DFT results

formula, symmetry, case, method, remark, result
Cd6S3Te2Se, #157, -, PET-OMat-S+D3(BJ) (machine-learned potential), -, K0 49 GPa
TaNbN, #129, -, GGA-PBEsol, -, formation energy per atom -0.8 eV/atom
Sr, Im-3m, "(001) surface, 21.0 Å film", r²SCAN, -, avg. NN distance rNN 4.176 angstrom; separation of the film's two opposite outermost atomic planes 19.49 angstrom; minimum interatomic distance 4.152 angstrom
ordered InCl0.5Br0.5, #38, "2D sheet, thickness 1 layer", HSE06@PBE, -, calculated E_gap 3.1 eV
Fe2CoPd (110) surface, #123, 3.8 Å thick film, revPBE, doubtful, spin polarization ratio near the Fermi energy -61.47 %
ordered MgSi0.5Ge0.5O3, #8, "neutral point defect O_i, 30-site supercell", TPSS, -, calculated largest energy gap near the Fermi level 3.427 eV; calculated ε(lowest unoccupied) − ε(highest occupied) 3.427 eV
ordered AlAs0.5P0.5, #115, -, PBE0, doubtful: it includes the strain energy of another functional's geometry, ΔH_mix relative to AlAs (F-43m) and AlP (F-43m) 8.522 meV/atom
3C-GeC, -, "neutral point defect V_C, 32-site supercell", HSE06, doubtful, total spin moment per cell 1.999 μB
Sn2GeSeTe2, #156, -, PET-OMAD-S (machine-learned potential), -, mean atomic volume 28 Å3/atom
FeTeS, Pmn21, -, GGA-PBEsol, -, calculated E_gap 0.3 eV
InAl3Ga2N6, #8, -, PET-MAD-S 1.6 (machine-learned potential), -, formation energy per atom -1.0 eV/atom
TiGe2SiO8, #59, -, LDA, doubtful: it includes the strain energy of another functional's geometry, formation energy per atom -2.7 eV/atom